Simulation summary

Y6Se2S3 (space group C2/m), Lu substituting for Y (next to 6 S), 1 in 18 by PET-OMat-S (machine-learned potential) -> substitution energy 0.3 eV
Ba<sub>4</sub>Sr<sub>8</sub>Mg<sub>3</sub>In (space group I4mm) by DFT (r2SCAN) (remark: doubtful) -> energy of mixing from BaSr2Mg and BaSr2In in the P4mm structure -4.755 meV/atom
Fe<sub>6</sub>Co<sub>2</sub>PdPtNi<sub>2</sub> (space group Cm) by DFT (PBEsol) -> formation energy 0.0 eV/atom
Pb2CdSnTe4 (space group P4mm), neutral Cd vacancy, 32-atom cell, from the pure elements by hybrid DFT (HSE06) (remark: doubtful: it includes the strain energy of another functional's geometry) -> formation energy 1.6 eV
Cd<sub>2</sub>HgO<sub>3</sub> (0 1 0) surface (space group Imm2), film thickness 21.7 Å by SevenNet-0 (machine-learned potential) -> surface energy 0.6 J/m2
HfSi<sub>2</sub> (0001) surface (space group P6<sub>2</sub>22), film thickness 11.3 Å by PET-OMAD-S (machine-learned potential) -> surface energy 1.9 J/m2
In<sub>5</sub>SnSbAs<sub>2</sub>Te (space group P1) by DFT (r2SCAN) -> volume 33 Å³/atom
Co2Ni (space group I4/mmm), (110) surface, 5.2 Å film by PBEsol+DMFT -> largest lasting moment of a d shell in the paramagnet 1.437 μB, largest instantaneous moment of a d shell 1.813 μB, mass enhancement of the quasiparticles 3.559